Computed values

With GGA-PBEsol, we obtain for AlV3 (No. 123) an enthalpy of formation of -0.15 eV/atom.
Calculations on In2LuAlSe2S4 (P1) with GGA-PBEsol yield an enthalpy of formation of -0.98 eV/atom.
With HSE, we obtain for CaTi2Ir3 (P4/mmm) an enthalpy of formation of -0.87 eV/atom.
With PET-MAD-S 1.6 (machine-learned potential), we obtain for ZnHgCdMgTe4 (No. 6) an enthalpy of formation of -0.61 eV/atom.
With HSE, we obtain for SrSeF6 (No. 12) an enthalpy of formation of -2.52 eV/atom.
With r2SCAN+SOC, we obtain for CdSn (Pm-3m) an enthalpy of formation of 0.21 eV/atom.
Calculations on Co6Ti2ZrSc3 (No. 65) with r²SCAN (remark: doubtful) yield an enthalpy of formation of -0.38 eV/atom.
With SCAN, we obtain for Ru2CaAs2 (No. 139) (remark: doubtful: it includes the strain energy of another functional's geometry) an enthalpy of formation of -0.77 eV/atom.
With WC, we obtain for Ir2AsPO8 (Imm2) (remark: doubtful: it includes the strain energy of another functional's geometry) an enthalpy of formation of -1.05 eV/atom.
Calculations on Sn3Se2 (No. 139) with rVV10 yield an enthalpy of formation of -0.21 eV/atom.
With GGA-PBEsol, we obtain for AlIn5N6 (No. 157) (remark: doubtful: two programs disagree under PBEsol) an enthalpy of formation of -0.23 eV/atom.
Calculations on RbKTl2BrCl3 (Pm) with PET-OMAD-S (machine-learned potential) yield an enthalpy of formation of -1.44 eV/atom.
With DFT-LDA, we obtain for Pt2HfSSe5 (No. 156) (remark: doubtful: it includes the strain energy of another functional's geometry) an enthalpy of formation of -0.71 eV/atom.
With rVV10, we obtain for TiHfSe2Te2 (No. 156) an enthalpy of formation of -0.93 eV/atom.
Calculations on AgBa2Sb (No. 225) with r²SCAN yield an enthalpy of formation of -0.86 eV/atom.
Calculations on Al4Ni2IrRu (No. 25) with AM05 yield an enthalpy of formation of -0.75 eV/atom.
With PET-OMat-S+D3(BJ) (machine-learned potential), we obtain for Bi4TeSe5 (No. 8) an enthalpy of formation of -0.37 eV/atom.
Calculations on Mo3S3Se2Te (No. 156) with optB88-vdW (remark: doubtful: it includes the strain energy of another functional's geometry) yield an enthalpy of formation of -0.55 eV/atom.
Calculations on RuNb2Ti2 (No. 166) with HSE yield an enthalpy of formation of -0.25 eV/atom.
Calculations on Rb4SeTe (No. 166) with RPA@r2SCAN yield an enthalpy of formation of -1.23 eV/atom.
With GGA-PBEsol, we obtain for NbTaSc2Ge2 (No. 115) an enthalpy of formation of -0.67 eV/atom.
With HSE06+D3(BJ), we obtain for PtAsO2F6 (No. 65) an enthalpy of formation of -0.97 eV/atom.
Calculations on InPdRuCd (No. 216) with WC yield an enthalpy of formation of -0.11 eV/atom.
Calculations on Heusler FeCo2In (Fm-3m) with HSE yield an enthalpy of formation of -0.11 eV/atom.
Calculations on B5P3AsSb (R3m) with HSE yield an enthalpy of formation of -0.15 eV/atom.
With GGA-PBEsol, we obtain for SnCuLiMgSe4 (No. 82) an enthalpy of formation of -0.70 eV/atom.
Calculations on Sc2MgSiO6 (No. 146) with SevenNet-0 (machine-learned potential) yield an enthalpy of formation of -3.10 eV/atom.
Calculations on In3Ga3SSe5 (Cm) with r2SCAN+D3(BJ) yield an enthalpy of formation of -0.67 eV/atom.
With HSE, we obtain for K4Sr4AsPBi2 (No. 107) an enthalpy of formation of -0.78 eV/atom.
With r²SCAN, we obtain for BaKSb (No. 216) an enthalpy of formation of -0.98 eV/atom.
Calculations on Ca2CN2I2 (No. 12) with GGA-PBEsol yield an enthalpy of formation of -1.32 eV/atom.
With HSE, we obtain for Y3Cu2Al (P4/mmm) (remark: doubtful: it includes the strain energy of another functional's geometry) an enthalpy of formation of -0.34 eV/atom.